We ran DD-PBE0 on HSE06 geometries on a pair made of a substitutional Te impurity at the P site and a H interstitial in gallium(III) phosphide (GaP) (charge +1, spin 1/2, about Cs symmetry, nucleus: P with 1 H at 1.50 Å and 4 Ga at 2.36 to 2.62 Å, 2.62 Å from the atom with the most spin) (remark: this charge is never the stable one; the isotropic part lacks core polarization) and found that its isotropic ³¹P hyperfine coupling a is 102 MHz and its axial ³¹P hyperfine coupling b (A∥ = a + 2b) is -9.04 MHz.
We ran PBEsol on HSE06 geometries on a pair made of a substitutional N impurity at the P site and a H interstitial in indium(III) phosphide (InP) (charge 0, spin 1/2, about C3v symmetry, nucleus: P with 4 In at 2.55 Å, 2.55 Å from the atom with the most spin, mean of 3 alike) (remark: the isotropic part lacks core polarization; in a test radical the isotropic part was over 25% off the all-electron value) and found that its isotropic ³¹P hyperfine coupling a is 93.9 MHz and its axial ³¹P hyperfine coupling b (A∥ = a + 2b) is 16.0 MHz.